CsGeKSSe2 [C2/m, No. 12] by r2SCAN+rVV10 => hole effective mass along [010] 1.2 m0, effective hole mass along a direction tilted 6° from the normal to the a–b plane 2.1 m0, effective mass of holes at 6° to the a-axis 11 m0
BiFePt5 [P4/mmm, No. 123] by DFT (r2SCAN) => shear modulus G 52.6 GPa, E 143 GPa, Poisson's ratio 0.36, D_calc 16.9 g/cm3, bulk modulus of elasticity 172 GPa, universal elastic anisotropy (A_U) 0.66